DFT results

HSE06 run on YOs2GeAs (No. 107) finished: bulk elastic modulus = 174 GPa